Calculated properties

loss of a C atom from CNH<sub>2</sub>* to the Al-terminated Al<sub>3</sub>Ti(110) surface, leaving NH<sub>2</sub>* + C* | harmonic transition-state theory on r2SCAN+rVV10//rev-vdW-DF2 (remark: the same calculation in rev-vdW-DF2 missed its lab check on barriers) | log10 of the forward rate constant in s⁻¹ at 200 °C 3.3 | log10 of the forward rate constant in s⁻¹ at 300 °C 5.1 | log10 of the forward rate constant in s⁻¹ at 400 °C 6.4
orthorhombic TiSi (space group #62), unsupported nanowire of diameter 0.48 nm with its axis along [001], made, 6 atoms per repeat, as Ti3Si3 | r2SCAN (remark: partly reconstructed from the ideal cut; magnetic here, unlike the bulk, perhaps spuriously) | mean relative bond-length change Δd/d<sub>0</sub> on relaxing the ideal bulk-truncated structure -1.4 % | maximum wire width measured from nucleus to nucleus 3.0 Å
cubic Al (space group #225), Ti<sub>Al</sub> defect | r2SCAN | defect relaxation volume (216-site supercell) 1.2 Å³ | shortest defect–Al distance 2.81 Å
polar orthorhombic (Pca2_1) ZrO<sub>2</sub>, Al on 6.25% of cation sites, compensating O vacancies on 1.56% of O sites, uncompensated O vacancies on 1.56% of O sites, stress-free, one quasi-random Zr30Al2O62 cell, uniform polarization reversal with oxygen crossing the cation planes, through Pbcm | r2SCAN+rVV10 | mean anion–cation relative displacement 0.766 Å | effective charge of an anion over its travel -2.02 e
a-InGaZnO<sub>4</sub> cooled at a rate of 3 × 10¹² K/s, O atom (bonded to 2 In, 1 Ga and 1 Zn at 1.88 to 2.22 Å), defect-free, quenched sample 2 | r2SCAN with semicore states (remark: such values missed their lab check; a learned potential made the glass) | C_Q (e²qQ/h) of ¹⁷O 2.80 MHz
In-Ga-O in the amorphous phase (In:Ga at. ratio 1:1), O atom (bonded to 1 In and 2 Ga; 3.40 Å from the defect) at an O vacancy (charge +2; the missing O was bonded to 2 In and 1 Ga; nearest metals In at 2.2 Å, In at 2.4 Å, Ga at 2.8 Å, Ga at 3.1 Å and Ga at 3.4 Å) | LAK on r2SCAN geometries (remark: such values missed their lab check; a learned potential made the glass; includes a lasting rearrangement of the glass) | C_Q (e²qQ/h) of ¹⁷O 3.58 MHz
a shorted capacitor of polar (Pca21) Hf0.5Zr0.5O2 (111) between Ru(0001) electrodes, 6 cation planes thick, ordered alloy, hcp Ru strained to fit the film, abrupt single-domain model, polarization counted from cubic fluorite, with 1/2 F added for each outermost cation at its top interface, polarized toward the top interface, at the interface that the polarization points away from | r2SCAN+rVV10 (remark: not checked against measurements) | areal number density of film Hf to electrode Ru contacts 15.5 per nm² | shortest contact distance between film Hf and electrode Ru atoms 3.01 Å | interatomic distance averaged over Hf(film)···Ru(electrode) contacts 3.43 Å
gas-phase reaction CH3CH(CH3)NCHCHNH → CH3CHCH3 + NHCHCHN | PBE0-D3(BJ) (remark: not checked against measurements) | enthalpy change for the reaction at 298 K 309.7 kJ/mol | reaction entropy at 298 K and 1 bar 203 J/(mol K)
h-BN (space group P63/mmc), Fe on B's site | r2SCAN+rVV10 with HSE06 band edges (remark: this method missed its lab check on levels) | ZPL position for hole capture by a center of charge -1 3.80 eV | lattice relaxation energy for hole capture by the -1 charge state 0.46 eV | mean phonon energy of the q → q + 1 hole-capture transition with q = -1 115 meV | crossing-point barrier for nonradiative multiphonon hole capture by the center in charge state -1 6.07 eV | PL FWHM (300 K, hole capture, initial charge -1) 0.55 eV
otherwise clean GaAs(001)-c(4×4)α, reaction PH3(g) + CH3* → PH2* + CH4(g) (exchange with a surface group; the molecule's H atom bonds to the surface group's C atom, and the rest of the molecule stays on the surface) at a surface Ga atom, a neighbouring As bears H, the dimer is the middle one of its block, 1.28 nm² cell | rev-vdW-DF2//r2SCAN+rVV10 (remark: not checked against measurements) | energy of adsorption before reaction, with negative values for bound states -0.56 eV | reaction energy from separated reactants to separated products 0.06 eV | reaction energy from separated reactants to adsorbed products, before desorption -0.08 eV | energy needed to release the adsorbed product into the gas phase 0.14 eV
gaseous Si(tBu)Cl2⁻, singlet, anion of: (tert-butyl)dichlorosilicon | ωB97X-D3(BJ) | Hirshfeld charge q(Si) -0.04 e | Hirshfeld charge on the tert-butyl group -0.36 e | Hirshfeld charge q(Cl) per atom -0.30 e
GeH<sub>2</sub>(OH)-GeH<sub>3</sub> + HF reaction in water (Ge-Ge cleavage, Ge cluster model), 3 further explicit waters, etchant at 1 mol/L, associative path | r2SCAN-D4/SMD//B3LYP-D4 (remark: this method missed its lab check; ωB97M-V's barriers for Ge and SiGe are far above those from measured etch rates) | activation free energy at 25 °C (largest rise from the reactants or any earlier minimum) 134.3 kJ/mol | per-bond log10 TST rate (rate in s⁻¹) for 1 M etchant at T = 25 °C -10.7